Calculated properties

P42/mnm RuO2(100) on Pm-3m SrMg(100), fit 3 by r²SCAN+rVV10 → work of separation 6.97 J/m², shortest distance across 1.92 Å, contact potential 2.45 eV
Cr3Si–InAs(001) interface by r²SCAN with HSE06 band edges (remark: this method failed a lab check: a barrier's change between two contacts on one III–V crystal; this method failed a lab check: a barrier's change between two nitrides or other such compounds on Si or Ge) → electron barrier -0.513 eV, hole barrier 0.762 eV
tetragonal YSi2(001)/cubic ZnS(110) junction by r²SCAN+rVV10 (remark: this method failed a lab check: work of separation) → work of separation 0.530 J/m²
cubic ZnSe(100)/cubic ZnAl2O4(100) junction, fit 2 by r²SCAN+rVV10 → shortest distance across 1.94 Å, interface dipole 0.859 eV
cubic TiN(100)/rhombohedral CuGaO2(01-12) junction by r²SCAN+rVV10 (remark: this method failed a lab check: work of separation) → work of separation 1.80 J/m²
SiO2(101) [P4_12_12]/trigonal GeO2(10-10) junction, fit 2 by r²SCAN+rVV10 → shortest distance across 1.63 Å
CaCdHf2O6 (space group P21/m) by r2SCAN meta-GGA → density 8.00 g/cm³, energy above competing phases 6 meV/atom, cohesive energy 6.50 eV/atom
tetragonal LaOCl(001)/cubic PbS(100) junction, fit 2 by r²SCAN+rVV10 → work of separation 0.271 J/m², shortest distance across 3.35 Å, interface dipole 0.000225 eV